According to EV93, TlCrOsO<sub>6</sub> [P312] has a net magnetic moment μ of 0.3 μB/atom.
According to r2SCAN, Y<sub>2</sub>CoZn [P4/mmm] has a net magnetic moment μ of 0.2 μB/atom.
According to PBEsol, NiCu [Pnma] has a net magnetic moment μ of 0.1 μB/atom.
According to HSE06, Fe<sub>8</sub>Sn (100) [I4/mmm] (11.3 Å film) has a net magnetic moment μ of 2.6 μB/atom.